Formula & Symmetry & Case & Theory & Remark & Result & measured \\
\hline
bare Rh(111) substrate & - & ordered monolayer of the phosphonic acid C11H23O3P (R-PO(OH)2 → RPO3H* + ½ H2, R = undec-10-enyl), 3.22 molecules per nm², 1 per cell & r2SCAN+rVV10 on rev-vdW-DF2 geometries & this kind of calculation missed its lab check; such changes were mostly too negative & Φ$_{coated}$ − Φ$_{uncoated}$ -1.06 eV & - \\
IrCl(CO)$_3$ on NH-precovered Ir(111) (5.8 NH/nm²) & - & 1.03 nm² cell & RPBE//rev-vdW-DF2 & the same calculation in rev-vdW-DF2 missed its lab check on clean surfaces; a bond is so stretched that an adsorbate may be little more than its pieces; the layer rearranges into a higher form than its reference, and a lower one may exist; it may split as it lands & E$_{ads}$ − E$_{ads}$(clean surface), positive if weaker 0.62 eV & - \\
W-substituted Σ5 (210)[001] STGB (Al site) of CsCl-type NiAl & - & 2.73 solute atoms per nm² & r2SCAN + Landauer transport & this method missed its lab check on pure metals' clean boundaries; may not be converged & impurity-induced excess boundary resistance (resistance × area) 0.448 fΩ m²; Sharvin-corrected specific resistance 1.27 fΩ m²; average probability of electron reflection 56.3 %; area-normalised Landauer conductance, G/A 0.4447 ×10¹⁵ S/m² & - \\
amorphous gallium zinc oxide with an atomic Ga:Zn ratio of 1:5 & - & O atom (bonded to 4 Zn; 3.12 Å from the defect) at an O vacancy holding one H (charge +1; as H on metal; the missing O was bonded to 5 Zn; nearest metals Zn at 1.9 Å, Zn at 2.3 Å, Zn at 2.3 Å, Zn at 2.4 Å and Zn at 2.7 Å) & DFT (r2SCAN) & such values missed their lab check; a learned potential made the glass & nuclear quadrupole coupling constant C_Q of ¹⁷O 3.07 MHz; asymmetry η$_Q$ of the quadrupole coupling tensor 0.78 & - \\
transition-state structure for O diffusing into CoSi$_2$(110) (Co/Si termination) & - & 1.2 O atoms/nm², between its most stable site on the surface and that up to 2.15 Å deep & rev-vdW-DF2 & - & maximum host-atom displacement 0.65 Å; lattice distortion energy of the host 1.98 eV & - \\
(101) surface of α-cristobalite SiO$_2$ with 4.9 Q³ silanols/nm² & - & band of the O-H stretch of weakly hydrogen-bonded OH bonded to Si (the higher in wavenumber of 2 such; 2 modes per cell) at the reacting site after the step O-Ru(C5H5)* + HCOOH → O-Ru(O2CH)* + CpH (earlier: RuCp2 binds at O-H and loses Cp as CpH), 1.6 nm² cell & r2SCAN+rVV10 & such values missed their lab check in r2SCAN+rVV10; the product may have lower forms & ω$_{harm}$ (intensity-weighted mean) 3751 cm-1; harmonic frequency of the deuterated isotopologue (D replacing H) 2732 cm-1 & - \\
SiC & P63mc & recoiling Si atom, 4H polytype, on one of the polytype's inequivalent sites, bonded to 4 C, 192-atom cell at 0 K, kicked along [1 -0.61 -0.39 0.7], 33° from pointing at a bonded neighbour, on a line that passes 0.7 Å from the Si atom 3.0 Å ahead, one trajectory after a recoil of 81 eV & r2SCAN molecular dynamics & - & E$_{kin}$ of the PKA at 36.33 fs 0.31 eV; E$_{kin}$ of the PKA at 55.3 fs 0.20 eV; E$_{kin}$ of the PKA at 81.65 fs 0.09 eV; E$_{kin}$ of the PKA at 123.23 fs 0.67 eV; E$_{kin}$ of the PKA at 183.44 fs 7.34 eV; E$_{kin}$ of the PKA at 276.44 fs 0.51 eV & - \\
Y & P63/mmc & (10-11) surface, 16.7 Å slab, relaxed in the 1×1 cell, cut between atomic planes 2.32 Å apart & DFT (r2SCAN) & a lower, probably false magnetic state was set aside & WF 3.17 eV & Y (hcp, P63/mmc): work function 3.1 eV (polycrystal) \\
clean m-HfO$_2$(001) & - & surface Hf atom (bonded to 5 O, and to O of the adsorbate; 0.8 Å below the adsorbate-free surface's top heavy atom; one of 2 alike) beside intact adsorbed Si(OEt)4, coverage 0.95 per nm² & PBEsol ΔSCF on r2SCAN+rVV10 geometries & its lab check passed, but had no case like this; the surface is metastable, as it has a lower form; partly dissociated, with a bond stretched by over 18%; at best metastable, as a reacted form is lower; less sure for a transition metal in a compound & Hf 4f7/2 binding energy shift relative to the substrate peak 0.02 eV & - \\
a parallel bilayer of GaSe-type InTe midway between AbbA BccB and AbbA CaaC stacking & - & sites lettered from the bottom, anions in capitals & rev-vdW-DF2 & not checked against measurements; sensitive to the choice of valence shells & E − E(AbbA BccB) 25.04 meV per unit cell; spacing of the atomic planes bounding the van der Waals gap 3.401 Å & - \\
adsorbed HCl on the Ni-terminated δ-phase Ni$_2$Si(100) slab (lattice parameters b < a < c) with a preadsorbed PF$_3$ coverage of 2.9 nm⁻² & - & 1.05 nm² cell & RPBE//rev-vdW-DF2 & the same calculation in rev-vdW-DF2 missed its lab check on clean surfaces; an adsorbed state may be short-lived & E$_{ads}$ − E$_{ads}$(clean surface), positive if weaker 0.22 eV & - \\
trigonal Al$_3$Ni$_2$ & P$\bar{3}$m1, trigonal & fluorine trapped by the nickel vacancy, F next to 2 Al, including the vacancy's formation, F taken from F2 gas, removed Ni referred to the pure element & RPBE on rescaled r2SCAN geometries & not checked against measurements & energy of solution ΔE$_{sol}$ (ZPE not included) -1.13 eV; zero-point-corrected dissolution energy (zero-point term from r²SCAN) -1.11 eV & - \\